Computed values

Calculations on Co6BPb2 in P-62m with PET-OMat-S (machine-learned potential) yield a lowest optical phonon at the zone centre (negative if imaginary) of 61.47 cm⁻¹.

Calculations on monoclinic BiAu5 in P2/m, monoclinic with WC yield a lowest optical phonon at the zone centre (negative if imaginary) of 55.15 cm⁻¹.

Calculations on FeCoB2 in Amm2 with PET-OMat-S (machine-learned potential) yield a lowest optical phonon at the zone centre (negative if imaginary) of 218.4 cm⁻¹.

Calculations on tetragonal PbLi2GeSe4 in I-42m, tetragonal with r²SCAN yield a lowest optical phonon at the zone centre (negative if imaginary) of -35.60 cm⁻¹.

With PET-OMat-S (machine-learned potential), we obtain for tetragonal MnRbS2 in I-4m2, tetragonal (remark: not the ground state) a lowest optical phonon at the zone centre (negative if imaginary) of 75.10 cm⁻¹.

Calculations on TiPt2CoGe2 in P-6m2 with MACE-MPA-0 (machine-learned potential) yield a lowest optical phonon at the zone centre (negative if imaginary) of -48.07 cm⁻¹.

Calculations on cubic CuNiLa2 in Fm-3m, cubic with SevenNet-0 (machine-learned potential) yield a lowest optical phonon at the zone centre (negative if imaginary) of 20.90 cm⁻¹.

Calculations on monoclinic ordered Mg0.5Hg0.5Te in C2/c, monoclinic with r²SCAN yield a lowest optical phonon at the zone centre (negative if imaginary) of 21.05 cm⁻¹.

Calculations on triclinic C8H10N2Se6 in P1, triclinic with rVV10 yield a lowest optical phonon at the zone centre (negative if imaginary) of 37.79 cm⁻¹.

Calculations on Mn3STe2 in Imm2 with PET-OMat-S (machine-learned potential) (remark: not the ground state) yield a lowest optical phonon at the zone centre (negative if imaginary) of 39.85 cm⁻¹.

Calculations on tetragonal AgPbTeF in P4/nmm, tetragonal with r²SCAN yield a lowest optical phonon at the zone centre (negative if imaginary) of 29.73 cm⁻¹.

With PET-OMat-S (machine-learned potential), we obtain for rhombohedral Ni2Pt3CoFe2 in R3m, rhombohedral a lowest optical phonon at the zone centre (negative if imaginary) of 35.12 cm⁻¹.

With EAM (force field), we obtain for tetragonal Ag2AuMg3 in P4/mmm, tetragonal a lowest optical phonon at the zone centre (negative if imaginary) of 79.27 cm⁻¹.

Calculations on orthorhombic AlCo3Ta2 in Cmmm, orthorhombic with MACE-MPA-0 (machine-learned potential) yield a lowest optical phonon at the zone centre (negative if imaginary) of 51.94 cm⁻¹.

With MACE-MPA-0 (machine-learned potential), we obtain for rhombohedral SnLa2SrO6 in R-3, rhombohedral a lowest optical phonon at the zone centre (negative if imaginary) of 108.7 cm⁻¹.

Calculations on Li4PtO4 in I4/m with HISS (remark: doubtful: it relaxed to a cell whose proportions differ from the given one's by over 8%) yield a lowest optical phonon at the zone centre (negative if imaginary) of 158.8 cm⁻¹.

With SevenNet-l3i5+D3(BJ) (machine-learned potential), we obtain for Mg2Ga2S2Se3 in P-3m1 a lowest optical phonon at the zone centre (negative if imaginary) of 33.28 cm⁻¹.

With MACE-MPA-0 (machine-learned potential), we obtain for tetragonal Cu3P2 in P4_2/nmc, tetragonal a lowest optical phonon at the zone centre (negative if imaginary) of 67.29 cm⁻¹.

With PBEsol, we obtain for tetragonal In3NaAs2S2 in P-4m2, tetragonal a lowest optical phonon at the zone centre (negative if imaginary) of 39.24 cm⁻¹.

With MACE-MPA-0 (machine-learned potential), we obtain for rhombohedral Ru2Co7Y3 in R-3m, rhombohedral a lowest optical phonon at the zone centre (negative if imaginary) of 63.37 cm⁻¹.

With rVV10, we obtain for triclinic C10H22MnN4O16P4 in P-1, triclinic (under 7.5 GPa pressure) a lowest optical phonon at the zone centre (negative if imaginary) of 59.56 cm⁻¹.

With MACE-MPA-0 (machine-learned potential), we obtain for cubic AlCoRuZr in F-43m, cubic a lowest optical phonon at the zone centre (negative if imaginary) of 204.7 cm⁻¹.

Calculations on C4H12Cl2CoN20 in P4nc (at 16 GPa) with PBEsol yield a lowest optical phonon at the zone centre (negative if imaginary) of 70.46 cm⁻¹.

Calculations on hexagonal Al2SrP2 in P6_3/mmc, hexagonal with LDA yield a lowest optical phonon at the zone centre (negative if imaginary) of 50.82 cm⁻¹.